crystal; symmetry; method; result
Fe6Co; R-3; r²SCAN; "average QTAIM charge of Fe 0.03 e; average QTAIM charge of Co -0.20 e"
KAgScTe3; P21/m; r²SCAN+rVV10; "EFG V_zz (Sc) -1.67 ×10²¹ V/m²; (V_xx − V_yy)/V_zz at the Sc site 0.73; Sc quadrupolar coupling magnitude 8.87 MHz; highest pure quadrupole resonance frequency of scandium 1.80 MHz"